Calculated properties

According to rev-vdW-DF2, α-SnSe (space group Pnma) (+1.2% biaxial strain in the (100) plane) has an electron effective mass of 0.17 electron masses.
At the PBE level, ScGa$_{2}$B$_{3}$As$_{6}$ (space group P3m1) shows a density of 4.849 g/cm³, a mean distance to the nearest neighbour of 2.246 Å, a lattice constant a of 3.668 Å, a lattice constant c of 19.59 Å and a mean distance from the As site to its first shell of neighbours of 2.329 Å.
At the PBE level, the ruthenium cobalt nickel silicide RuCoNiSi$_{6}$ (space group P3m1) (remark: doubtful: it includes the strain energy of another functional's geometry) shows a formation energy of -0.36 eV per atom.
According to MACE-MPA-0 (machine-learned potential), MgZn3O4 (space group P-43m) has a formation energy of -1.87 eV per atom.